First-principles data

When Mg5CuIn (P4/mmm) is calculated with MACE-MPA-0 (machine-learned potential), the elastic constant C44 is 25.92 GPa, the Poisson's ratio (Hill average) is 0.275, the longitudinal speed of sound in a polycrystal is 4.521 km/s, the transverse speed of sound in a polycrystal is 2.519 km/s and the elastic Debye temperature is 300.2 K.
When SrPbV2O8 (P-3) is calculated with PET-MAD-S 1.6+D3(BJ) (machine-learned potential), the elastic constant C44 is 28.91 GPa, the Poisson's ratio (Hill average) is 0.215, the longitudinal speed of sound in a polycrystal is 3.404 km/s, the transverse speed of sound in a polycrystal is 2.050 km/s and the elastic Debye temperature is 273.4 K.
When tetragonal Co3Ti (#139) is calculated with CHGNet 0.3.0 (machine-learned potential), the elastic constant C44 is 58.81 GPa and the Poisson's ratio (Hill average) is 0.396.
We ran MACE-MPA-0 (machine-learned potential) on tetragonal In2AuSc3 (#123) and found that its elastic constant C44 is 49.94 GPa, its Poisson's ratio (Hill average) is 0.311, its longitudinal speed of sound in a polycrystal is 3.727 km/s, its transverse speed of sound in a polycrystal is 1.950 km/s and its elastic Debye temperature is 232.5 K.
When CrN2 (P63/mmc) is calculated with PET-OMat-S (machine-learned potential), the elastic constant C44 is 254.3 GPa, the Poisson's ratio (Hill average) is 0.215, the longitudinal speed of sound in a polycrystal is 10.85 km/s, the transverse speed of sound in a polycrystal is 6.538 km/s and the elastic Debye temperature is 1081 K.
When ZnTe is calculated with DFT (PBEsol), the elastic constant C44 is 32.70 GPa, the Poisson's ratio (Hill average) is 0.293, the longitudinal speed of sound in a polycrystal is 3.807 km/s, the transverse speed of sound in a polycrystal is 2.059 km/s and the elastic Debye temperature is 225.9 K. Measurements on ZnTe (F-43m) find a C44 of 31.1 GPa (cubic, single crystal, 298 K), a Poisson's ratio of 0.3, a longitudinal speed of sound of 3.8 km/s (298 K) and a Debye temperature of 219.3 K (calorimetric, extrapolated to 0 K).
When tetragonal ordered LaNiSn0.5Si0.5As (#99) is calculated with PET-OMat-S (machine-learned potential), the elastic constant C44 is 24.77 GPa, the Poisson's ratio (Hill average) is 0.293, the longitudinal speed of sound in a polycrystal is 4.254 km/s, the transverse speed of sound in a polycrystal is 2.301 km/s and the elastic Debye temperature is 274.6 K.
We ran SevenNet-l3i5 (machine-learned potential) on Ta3MoCo2Cu2 (P4mm) and found that its elastic constant C44 is 73.15 GPa, its Poisson's ratio (Hill average) is 0.405, its longitudinal speed of sound in a polycrystal is 4.368 km/s, its transverse speed of sound in a polycrystal is 1.744 km/s and its elastic Debye temperature is 242.7 K.
We ran MACE-MPA-0 (machine-learned potential) on InBP2 (P-4m2) and found that its elastic constant C44 is 20.18 GPa, its Poisson's ratio (Hill average) is 0.370, its Vickers hardness (empirical estimate) is 3.454 GPa, its longitudinal speed of sound in a polycrystal is 5.066 km/s, its transverse speed of sound in a polycrystal is 2.299 km/s and its elastic Debye temperature is 294.5 K.
When hexagonal ordered In0.5Ga0.5S0.5Se0.5 (#186) is calculated with MACE-MPA-0+D3(BJ) (machine-learned potential), the elastic constant C44 is 10.38 GPa and the Poisson's ratio (Hill average) is 0.259.
We ran PET-OMat-S (machine-learned potential) on tetragonal In2Pd2Au (#107) and found that its elastic constant C44 is 31.28 GPa and its Poisson's ratio (Hill average) is 0.407.
When cubic AlLiPdSc (#216) (same cell size and shape as ScNiLiAl) is calculated with DFT (r2SCAN), the elastic constant C44 is 79.85 GPa, the Poisson's ratio (Hill average) is 0.308, the longitudinal speed of sound in a polycrystal is 6.504 km/s, the transverse speed of sound in a polycrystal is 3.425 km/s and the elastic Debye temperature is 467.1 K.
When rhombohedral Ga2Ru3V3 (#160) is calculated with PET-MAD-S 1.6 (machine-learned potential), the elastic constant C44 is 74.32 GPa, the Poisson's ratio (Hill average) is 0.328, the longitudinal speed of sound in a polycrystal is 5.883 km/s, the transverse speed of sound in a polycrystal is 2.979 km/s and the elastic Debye temperature is 417.9 K.
We ran DFT (PBEsol) on cubic Ni7Co (#225) and found that its elastic constant C44 is 152.0 GPa, its largest spin moment on one atom is 1.734 μB, its Poisson's ratio (Hill average) is 0.293, its longitudinal speed of sound in a polycrystal is 6.346 km/s, its transverse speed of sound in a polycrystal is 3.435 km/s and its elastic Debye temperature is 523.0 K.
When tetragonal FeScC2 (#129) is calculated with PET-OMat-S (machine-learned potential), the elastic constant C44 is 54.64 GPa, the Poisson's ratio (Hill average) is 0.294, the longitudinal speed of sound in a polycrystal is 7.863 km/s, the transverse speed of sound in a polycrystal is 4.245 km/s and the elastic Debye temperature is 650.6 K.
We ran PET-MAD-S 1.6 (machine-learned potential) on tetragonal ordered Mg0.4Hg0.2Zn0.4Te (#119) and found that its elastic constant C44 is 22.54 GPa, its Poisson's ratio (Hill average) is 0.318, its longitudinal speed of sound in a polycrystal is 3.434 km/s, its transverse speed of sound in a polycrystal is 1.775 km/s and its elastic Debye temperature is 186.6 K.